Computed values

optPBE-vdW run on MnFeAl₂ in Fm3̄m finished: average volume per atom = 12.4 Å3/atom
DFT-PBEsol run on KTlLiRhF₆ in F4̄3m finished: average volume per atom = 13.4 Å3/atom
PET-OMAD-S (machine-learned potential) run on Mg3Au4Zn in P4/mmm finished: average volume per atom = 16.7 Å3/atom
DFT-HSE06 run on Cd₂ZnS₃ in Pmn2₁ finished: average volume per atom = 23.5 Å3/atom
DFT-r2SCAN run on ordered Hf₀.₆₂₅Ti₀.₃₇₅C in C2/m finished: average volume per atom = 12.3 Å3/atom
WC run on RuBiPb in Fdd2 finished: average volume per atom = 24.4 Å3/atom
DFT-r2SCAN run on BaYSb in I4/mmm finished: average volume per atom = 36.4 Å3/atom
DFT-r2SCAN run on TaMn₄Al₃ in P4/mmm finished: average volume per atom = 14.4 Å3/atom
DFT-HSE06 run on Sc₆PtSe₂ in P6̄2m finished: average volume per atom = 20.2 Å3/atom
DFT-r2SCAN run on PdCuGa in I4mm finished: average volume per atom = 13.6 Å3/atom
DFT-PBEsol run on SrPdF₆ in R3̄m finished: average volume per atom = 13.1 Å3/atom
r2SCAN+D3(BJ) run on YBr3 in R-3 finished: average volume per atom = 34.7 Å3/atom